Calculated properties

bare Ru(0001), reaction HfCl4 → HfCl3* + Cl* at a full inhibitor layer of (dimethylamino)trimethylsilane (bound by SiMe3(NMe2) → SiC5H14N* + ½ H2; 1.9 per nm²), 1.57 nm² cell | r²SCAN+rVV10 (remark: not checked against measurements; the inhibitors move aside, over an unknown barrier) | energy of the adsorbed products relative to the separated reactants: -1.84 eV
bare Mo(110), reaction iPrOH → OiPr* + H* (by O-H scission; iPrOH = isopropanol), 1.12 nm² cell | rev-vdW-DF2//r²SCAN+rVV10 (remark: not checked against measurements) | energy of the adsorbed products relative to the separated reactants: -2.57 eV
α-cristobalite SiO2(101) with 4.9 single silanols per nm², reaction O-Mo(NMe2)3* → O-MoH(NMe2)2* + MeN=CH2 (β-hydride elimination; following O-H* + Mo(NMe2)4 → O-Mo(NMe2)3* + HNMe2; the grafted Mo is bonded to one O of the surface), 1.63 nm² cell | HSE06-D3(BJ)//r²SCAN+rVV10 (remark: not checked against measurements) | ΔE$_{rxn}$ (adsorbed products, before desorption): 0.94 eV